Computed values

compound, symmetry, functional, atomic volume [Å3/atom]
LaNiH3, Cmcm, r²SCAN, 11.2
BaHf₂SnO₆, R3m, r²SCAN, 14.6